formula	space group	case	functional	M$_{tot}$ per cell [μ_B]	highest spin magnetic moment among all atomic sites [μ_B]
cubic AlB$_3$N$_4$	P$\bar{4}$3m	neutral B vacancy (V$_\text{B}$), 32 atoms per supercell	N12	3.002	0.442
In2GaAl2N5	I-4m2	neutral Al vacancy, 50-atom cell	DFT (PBEsol)	3	0.506
4H-zinc sulphide	P6$_3$mc	Co incorporated on the Zn sublattice (Co$_\text{Zn}$) (site 2 of 2), 1 in every 16 substituted	r2SCAN+rVV10	3	2.417
cubic ZnO$_2$ (zinc peroxide)	Pa$\bar{3}$	Sc incorporated on the Zn sublattice (Sc$_\text{Zn}$), 1 in every 16 substituted	PBEsol+U	0.998	0.138
rhombohedral TiVO$_3$	R$\bar{3}$	F incorporated on the O sublattice (F$_\text{O}$), 1 in every 24 substituted	DFT (PBEsol)	0.976	1.541
LiNbO3-type ZnPbO$_3$	-	neutral Zn vacancy (V$_\text{Zn}$), 40 atoms per supercell	r2SCAN meta-GGA	2	0.184
beta-tellurium trioxide	-	Rh incorporated on the Te sublattice (Rh$_\text{Te}$), 1 in every 8 substituted	vdW-DF-cx	2.999	1.119
rhombohedral NiIn$_2$GeO$_6$	R3	Ga incorporated on the Ge sublattice (Ga$_\text{Ge}$), 1 in every 4 substituted	r2SCAN meta-GGA	7	1.676